First-principles data

K2ZrSe2S (C2/c, No. 15)
functional: r2SCAN+rVV10
effective mass mn* for electrons 3° away from the c axis: 0.45 m_e
electron effective mass at 3° from the normal to the bc plane: 2.1 m_e
electron mass parallel to the b-axis: 6.2 m_e

LiPbSeI (R3m)
functional: r2SCAN+rVV10
in-plane electron effective mass m*ab: 0.41 m_e
electron effective mass along c: 0.26 m_e

ZrV(PO4)2 (C2/m)
functional: r2SCAN+U
electron mass parallel to the b-axis: 1.5 m_e
electron effective mass along a: 3.4 m_e
out-of-plane (⊥ ab) electron effective mass m*: 7.2 m_e

Cm2Se2S (Cmcm, No. 63)
functional: r2SCAN+rVV10
electron effective mass along a: 0.30 m_e
electron mass parallel to the b-axis: 0.69 m_e
electron effective mass along c: 0.84 m_e